Computed values

SrRaNH in R-3m | G₀W₀@r²SCAN (with r²SCAN's spin-orbit coupling added) | calculated G0W0+SOC direct band gap: 2.69 eV | calculated difference between the direct and fundamental band gaps (G0W0+SOC): 0.30 eV
KGa3 in I-4m2 | G₀W₀@r²SCAN (with r²SCAN's spin-orbit coupling added) | calculated G0W0+SOC direct band gap: 0.72 eV | calculated difference between the direct and fundamental band gaps (G0W0+SOC): 0.12 eV
Tl5HP2O7 in P1 | G₀W₀@r²SCAN (with r²SCAN's spin-orbit coupling added) | calculated G0W0+SOC direct band gap: 4.43 eV | calculated difference between the direct and fundamental band gaps (G0W0+SOC): 0.16 eV
hexagonal Rb2GeF6 in P63mc | G₀W₀@r²SCAN (with r²SCAN's spin-orbit coupling added) | calculated G0W0+SOC direct band gap: 11.46 eV | calculated difference between the direct and fundamental band gaps (G0W0+SOC): 0.00 eV
MoCdTeO6 in P-421m | G₀W₀@r²SCAN (with r²SCAN's spin-orbit coupling added) | calculated G0W0+SOC direct band gap: 5.01 eV | calculated difference between the direct and fundamental band gaps (G0W0+SOC): 0.05 eV
CaSi2H4I2 in Fmm2 | G₀W₀@r²SCAN (with r²SCAN's spin-orbit coupling added) | calculated G0W0+SOC direct band gap: 4.83 eV | calculated difference between the direct and fundamental band gaps (G0W0+SOC): 0.42 eV
CdSb4Se7 in P-3m1 | G₀W₀@r²SCAN (with r²SCAN's spin-orbit coupling added) | calculated G0W0+SOC direct band gap: 0.42 eV | calculated difference between the direct and fundamental band gaps (G0W0+SOC): 0.00 eV
Zn2Ca3As2H4 in I4/mmm | G₀W₀@r²SCAN (with r²SCAN's spin-orbit coupling added) | calculated G0W0+SOC direct band gap: 2.23 eV | calculated difference between the direct and fundamental band gaps (G0W0+SOC): 0.52 eV
KBa2NH2 in R-3m | G₀W₀@r²SCAN (with r²SCAN's spin-orbit coupling added) | calculated G0W0+SOC direct band gap: 2.85 eV | calculated difference between the direct and fundamental band gaps (G0W0+SOC): 0.06 eV
RbSbF6 in R-3 | G₀W₀@r²SCAN (with r²SCAN's spin-orbit coupling added) | calculated G0W0+SOC direct band gap: 10.56 eV | calculated difference between the direct and fundamental band gaps (G0W0+SOC): 0.03 eV
In3Cs in I-4m2 | G₀W₀@r²SCAN (with r²SCAN's spin-orbit coupling added) | calculated G0W0+SOC direct band gap: 0.41 eV | calculated difference between the direct and fundamental band gaps (G0W0+SOC): 0.16 eV
NbGaF6 in R-3 | G₀W₀@r²SCAN (with r²SCAN's spin-orbit coupling added) | calculated G0W0+SOC direct band gap: 6.74 eV | calculated difference between the direct and fundamental band gaps (G0W0+SOC): 0.00 eV
TlSbO3 in P-31c | G₀W₀@r²SCAN (with r²SCAN's spin-orbit coupling added) | calculated G0W0+SOC direct band gap: 4.43 eV | calculated difference between the direct and fundamental band gaps (G0W0+SOC): 0.00 eV
Bi2LuO4I in P4/mmm | G₀W₀@r²SCAN (with r²SCAN's spin-orbit coupling added) | calculated G0W0+SOC direct band gap: 2.58 eV | calculated difference between the direct and fundamental band gaps (G0W0+SOC): 0.32 eV
CaPbTi2O6 in Pmc21 | G₀W₀@r²SCAN (with r²SCAN's spin-orbit coupling added) | calculated G0W0+SOC direct band gap: 3.84 eV | calculated difference between the direct and fundamental band gaps (G0W0+SOC): 0.15 eV
AgRaTeF in P4/nmm | G₀W₀@r²SCAN (with r²SCAN's spin-orbit coupling added) | calculated G0W0+SOC direct band gap: 2.29 eV | calculated difference between the direct and fundamental band gaps (G0W0+SOC): 0.00 eV